Simulation summary

## BaS, (110) film, about 11 Å thick
DFT (PBEsol) results
EA: 2.16 eV

## (11-20)-oriented trigonal Ba1 H1 Si1 Tl1 surface (P3m1, no. 156), 11.3 Å thick film
DFT (PBEsol) results
calculated band-gap energy: 0.34 eV

## (1 1 0)-oriented rock salt ZnO surface, 7.7 Å thick film
PET-OMat-S (machine-learned potential) results
surface energy γ: 1.41 J m⁻²

## trigonal As1 Ir1 Sc1 (P31m, no. 157), neutral As vacancy (VAs) (next to 6 Ir and 3 Sc), supercell size: 27 atoms
DFT (PBEsol) results
electronic density of states near the Fermi level (within about 0.4 eV): 0.424 states/eV per atom

## Se (Pm-3m), I substituting for Se, 1 in 64
RPBE results
remark: doubtful: it includes the strain energy of another functional's geometry
substitution energy: 0.71 eV

## trigonal S2 Se1 Sn2 Te1 (P3m1, no. 156)
r2SCAN+D3(BJ) results
a-axis lattice constant: 3.806 Å
unit-cell edge length c: 12.37 Å

## rhombohedral Ga1 O6 Sc3 (R-3, no. 148), neutral Sc vacancy (VSc) (site 1 of 2), supercell size: 40 atoms
r2SCAN meta-GGA results
net spin magnetic moment per cell: 3 Bohr magnetons
maximum local spin moment: 0.314 Bohr magnetons

## rhombohedral Ga2 N1 P1 (R3m, no. 160)
DFT (PBEsol) results
volume per atom: 15.5 Å³ per atom

## rhombohedral ordered Ta0.6Nb0.4C (R-3m, no. 166)
PET-MAD-S 1.6 (machine-learned potential) results
incompressibility: 235 GPa

## monoclinic Al1 In1 N8 Sc6 (Pm, no. 6)
PET-OMat-S+D3(BJ) (machine-learned potential) results
formation energy per atom: -1.71 eV atom⁻¹

## L21 MnAu2Al
DFT (PBE) results
a-axis lattice constant: 6.401 Å
crystallographic density Dx: 12.05 g/cm3
avg. NN distance rNN: 2.772 Å
shortest interatomic distance: 2.772 Å
measured: a = 6.358 Å (Heusler, powder, cooled from 700 C over 6 h, X-ray diffraction)

## trigonal Br1 P1 Ti1 (P3m1, no. 156), nanosheet, 5 ML
DFT-LDA results
remark: doubtful: the smearing may have much effect on the result
ionisation energy: 4.39 eV

## trigonal Al1 B1 N1 Sb1 (P3m1, no. 156)
DFT (PBEsol) results
electronic density of states near the Fermi level (within about 0.4 eV): 0.132 states/eV per atom

## Ca4InBi (P4mm), Na substituting for Ca (next to 1 Bi, 8 Ca and 4 In), 1 in 16
DFT (PBE) results
substitution energy: 0.61 eV

## PbSn4Se5 (I4/mmm), (110) surface, 12.0 Å film
DFT (PBE) results
ionisation energy: 4.05 eV

## Br3 Cl1 F2 V2, nanosheet
r2SCAN meta-GGA results
net spin moment: 0.50 μB per atom